When a Ga atom (bonded to 4 O at 1.84 to 1.90 Å) in amorphous oxide of In and Ga in the atomic ratio 1:5 (defect-free, quenched sample 6) is calculated with HSE06 on r2SCAN geometries (remark: such values missed their lab check; a learned potential made the glass), the ⁷¹Ga quadrupolar coupling constant C_Q is 17.5 MHz.